DFT results

Calculations on thermal ALD of Mo on Mo(110) from Mo((CH3)3CN)2(N(CH3)2)2, then Zn(C2H5)2 (doses: 10 Pa for 2 s then 100 Pa for 10 s, with 5 s purges) with a mean-field microkinetic model on r2SCAN+rVV10//rev-vdW-DF2 (worse than guessing on published processes) (remark: this model missed its lab check; the model has no sink for the precursor's carbon, so any that stays limits growth; the cycles deposit an excess of the co-reactant's metal, with solid C favoured) yield a net Mo deposition per ALD cycle at 100 °C of 0.00 atoms/nm².